{"compound": "amorphous oxide of In and Ga in the atomic ratio 3:1", "system": "In atom (bonded to 5 O at 2.08 to 2.19 Å), sample 1, generated by quenching, no defect introduced", "method": "LAK on r2SCAN geometries", "remark": "such values missed their lab check, which had only other elements; a learned potential made the glass", "quadrupole coupling C_Q of ¹¹⁵In [MHz]": -155}
{"compound": "a-InGaZnO (In:Ga:Zn = 2:1:2)", "system": "In atom (bonded to 6 O at 2.01 to 2.48 Å), sample 4, generated by quenching, no defect introduced", "method": "LAK on r2SCAN geometries", "remark": "such values missed their lab check, which had only other elements; a learned potential made the glass", "quadrupole coupling C_Q of ¹¹⁵In [MHz]": -369}